## 3C-SiC (F-43m), Y on Si's site, neutral, 1 unpaired electron, 1e20 defects/cm³, 300 K, relaxation-time approximation
r2SCAN + T-matrix and Boltzmann transport results
remark: this method missed its lab check; leaves out scattering by the defect's spin or reorientation; may not be converged in the phonon mesh
upper cutoff frequency for 50% of the cumulative phonon thermal conductivity: 2.1 THz
MFP below which phonons contribute 50% of the lattice thermal conductivity: 1100 nm